Simulation summary

r2SCAN meta-GGA run on tetragonal AgLaCu intermetallic (P4/nmm) finished: room-temperature resistivity = 54 μΩ-cm